Computed values

Within PBEsol, a (110) slab of Co₂Ni₂GeSi₃ in Fmm2, No. 42 (slab thickness = 11.0 Å) is found to have a surface energy of 1.39 J/m².